1. Pn-3m Cu2O(111) grown on Pmc2_1 InGaN2(100) [wurtzite (11-20)]: r²SCAN+rVV10 work per unit area to separate the interface into two free surfaces 1.85 J/m^2, shortest nearest-neighbour distance across the interface 1.84 Å, potential step due to the interface dipole 0.688 eV